First-principles data

crystal, case, functional, remark, quadrupole coupling eQVzz/h of ⁶⁹Ga [MHz], net spin on the atom (in its Voronoi cell) [electrons]
GaN, "vacancy–manganese defect pair (V_Ga–Mn_Ga), charge 0, spin 5/2, about Cs symmetry, nucleus: Ga with 4 N at 1.93 to 1.95 Å, 3.16 Å from the atom with the most spin, mean of 2 alike", DD-PBE0 on HSE06 geometries, may be spin-contaminated, 14.4, 0.014